The As-O pair (As on Si's site and O off-centre on a vacant Ni site) in NiSi (Pnma) (MnP type structure, 96-site supercell, 2.89 Å apart, on lattice sites 2.39 Å apart, sharing no host neighbours, O beside 3 Si) was studied in DFT (r2SCAN), where its nearest O–Si separation equals 1.74 Å and its distance of the oxygen atom from its nominal lattice position equals 1.14 Å. Interstitial O (O_i) in cubic CoSi2 (cobalt disilicide) (Fm-3m, No. 225) (another low site, O next to 2 Si and 2 Co, 1.33 Å from the nearest ideal Si site) was studied in DFT (r2SCAN), where its nearest O–Si separation equals 1.65 Å and its nearest O–Co separation equals 1.98 Å. Within DFT (r2SCAN), a (10-10)-oriented surface of trigonal SiO2 (silicon dioxide) (P3121, No. 152) (α-quartz structure, 17.0 Å slab, relaxed in the 1×1 cell, a corrugated cut whose sides interlock by 1.15 Å, with O outermost on both sides, on one of the slab's two faces, for the outermost O atom) (remark: the slab may have begun to change phase, so it may depend on the thickness; may depend on the slab's thickness) is found to have a distance from oxygen to the closest silicon atom (lesser of 2 distinct values) of 1.512 Å and a distance from oxygen to the closest silicon atom (greater of 2 distinct values) of 1.633 Å.